Within HSE06 on r2SCAN+rVV10 geometries, a free-standing (100) slab of nonpolar orthorhombic (Pbcn) ZrO2 with 6 cation layers (indexed on a 5.0 × 5.6 × 5.2 Å cell, with 1 HF taken up on each face per 29 Å² cell) (remark: not checked against measurements; the Pbcn crystal isn't quite a minimum; sensitive to the arrangement of H) is found to have a magnitude of the difference between its faces' vacuum levels of 0.00 eV.
a t-HfO2 (110) slab in vacuum (P42/nmc, 8 cation layers) (indexed on a 3.6 × 3.6 × 5.2 Å cell, bare) was studied in r2SCAN+rVV10 (remark: not checked against measurements; it may have no barrier to the lower form; only metastable), where its magnitude of the difference between its faces' vacuum levels equals 0.07 eV.
a freestanding (110)-oriented monoclinic Hf0.5Zr0.5O2 (P21/c) thin film with a thickness of 8 cation layers (Hf and Zr in alternate planes, with 1 HF taken up on each face per 38 Å² cell) was studied in LDA on r2SCAN+rVV10 geometries (remark: not checked against measurements; sensitive to the arrangement of H), where its magnitude of the difference between its faces' vacuum levels equals 0.07 eV.
a free-standing 6-cation-layer film of hexagonal P-3m1 La2O3 with (01-11) faces (indexed on a 3.9 × 3.9 × 6.1 Å cell, 2×1 cell, with 8 H2O taken up on each face per 55 Å² cell) was studied in PBEsol on r2SCAN+rVV10 geometries (remark: not checked against measurements; some molecules are loosely bound and turn easily; sensitive to the arrangement of H), where its magnitude of the difference between its faces' vacuum levels equals 0.00 eV.
a free-standing GeO2(101) thin film (rutile, P42/mnm, 6 cation layers) (2×1 cell, with 2 NH3 taken up on each face per 46 Å² cell) was studied in r2SCAN on r2SCAN+rVV10 geometries (remark: not checked against measurements; sensitive to the arrangement of H), where its magnitude of the difference between its faces' vacuum levels equals 0.00 eV.
free-standing rs-AlN(110) (bulk space group Fm-3m, thickness of 10 cation layers) (2×2 cell, with 2 H2O taken up on each face per 46 Å² cell) was studied in LDA on r2SCAN+rVV10 geometries (remark: not checked against measurements; sensitive to the arrangement of H), where its magnitude of the difference between its faces' vacuum levels equals 0.00 eV.